First-principles data

[r2SCAN] Fe₃CoPtNi₃ in Pmm2: density of states within about 0.4 eV of the Fermi level = 0.684 states/eV per atom, spin polarisation near the Fermi level = -62.01 %, largest spin moment on one atom = 3.181 μB
[LDA] VMo4Si10 in I4/mmm, As substituting for Si (site 1 of 5), 10% As: density of states within about 0.4 eV of the Fermi level = 0.185 states/eV per atom
[rVV10] Pb₅SnS₅Te in P3m1, Al_{Sn}, site fraction 1/4: density of states within about 0.4 eV of the Fermi level = 0.175 states/eV per atom
[r2SCAN] GaAlNP in P-4m2 (remark: doubtful: the average over energy may be far from the value at the Fermi level itself, and can even change the other way): density of states within about 0.4 eV of the Fermi level = 0.078 states/eV per atom
[r2SCAN] BaPt₄Si₄ in I4/m: density of states within about 0.4 eV of the Fermi level = 0.255 states/eV per atom
[PBEsol] NbRhCo4 in F-43m, neutral H interstitial, 24-atom cell: density of states within about 0.4 eV of the Fermi level = 1.303 states/eV per atom, spin polarisation near the Fermi level = -50.02 %, net spin moment of the cell = 21.34 μB, largest spin moment on one atom = 1.395 μB
[r2SCAN] Hf₆PtAl₂ in P6̄2m: density of states within about 0.4 eV of the Fermi level = 0.762 states/eV per atom
[HSE06] Ba₂CuGa₇ in C222: density of states within about 0.4 eV of the Fermi level = 0.295 states/eV per atom
[AM05] SrAu₈Ag₃ in Cm: density of states within about 0.4 eV of the Fermi level = 0.277 states/eV per atom
[r²SCAN+SOC] L12 TiPt3 in Pm-3m, Zn substituting for Ti, 1 in 8 (remark: doubtful): density of states within about 0.4 eV of the Fermi level = 0.400 states/eV per atom
[HSE03] MgPtPd2 in P4/mmm, Au substituting for Pd, 1 in 16: density of states within about 0.4 eV of the Fermi level = 0.621 states/eV per atom
[BEEF-vdW] Ga₂Al₂N₃P in R3m, Hg_{Al} (3-fold site), site fraction 1/8: density of states within about 0.4 eV of the Fermi level = 0.051 states/eV per atom
[r2SCAN] GdNiZn in P31m: density of states within about 0.4 eV of the Fermi level = 0.643 states/eV per atom, spin polarisation near the Fermi level = 8.56 %, largest spin moment on one atom = 6.892 μB
[PBEsol] Mo₂CoNiSi₂ in R3m, Sn_{Si} (4-fold site), site fraction 1/8: density of states within about 0.4 eV of the Fermi level = 0.946 states/eV per atom
[PBEsol] RuFeCoGa in F-43m, Zn substituting for Co, 12.5% Zn: density of states within about 0.4 eV of the Fermi level = 0.645 states/eV per atom, spin polarisation near the Fermi level = 6.61 %, net spin moment of the cell = 34.53 μB, largest spin moment on one atom = 2.822 μB
[PBEsol] Mg₅Al₉ in R3̄m, Si_{Al} (site 1 of 3), site fraction 1/36: density of states within about 0.4 eV of the Fermi level = 0.416 states/eV per atom